Computed values

α-cristobalite SiO2(101) with a single-silanol density of 4.9 nm⁻², band of the torsion of OH bonded to Si (one mode per cell) at the reacting site after the step O-H* + SiMe3(OEt) → O-SiMe2(OEt)* + CH4, 1.6 nm² cell
functional: DFT-PBEsol
remark: not checked against measurements; the product may have lower forms; less sure, as it couples to atoms that were held
infrared intensity per cell for polarization perpendicular to the surface: 2.0 km/mol

otherwise hydrogen-covered silicon (110) face, band of the Si-H stretch of SiH bonded to three Si (2 modes per cell) beside the reacting site before the step Ge2H6(g) → GeH3* + GeH3* (at two bonded surface atoms (bare Si and bare Ge)), 1.3 nm² cell
functional: r2SCAN+rVV10
remark: not checked against measurements
infrared intensity per cell for polarization perpendicular to the surface: 21 km/mol

β-Si3N4(0001) with NH2 and NH coverages of 6.0 and 6.0 nm⁻², band of the scissor of NH2 bonded to Hf (mixed with the scissor of NH2 bonded to Hf and Si; 2 modes per cell) at the reacting site after the step N-HfCl2(NH2)* + NH3 → N-HfCl(NH2)2* + HCl (earlier: HfCl4 binds at N-H and loses Cl as HCl, then NH3 replaces the grafted group's Cl with NH2, releasing HCl), 1.5 nm² cell
functional: DFT-PBEsol
remark: not checked against measurements; the product may have lower forms
infrared intensity per cell for polarization perpendicular to the surface: 25 km/mol

hydroxylated (-111) face of monoclinic-phase HfO2 with singly coordinated OH at 2.3 nm⁻² and bridging OH at 2.3 nm⁻², band of the bend of OH bonded to Hf (one mode per cell) at the reacting site before the step O-H* + Si2Cl6 → O-Si(SiCl3)Cl2* + HCl (SiCl3 = trichlorosilyl), 1.3 nm² cell
functional: DFT-PBEsol
remark: not checked against measurements; rough, from few k-points
I_IR per cell (in-plane, x + y): 74 km/mol